Within GGA-PBEsol, Zn2SnS3 [P-3m1, no. 164] is found to have a wavenumber of the lowest-lying optical phonon at the Brillouin zone centre (negative if imaginary) of 51.88 1/cm.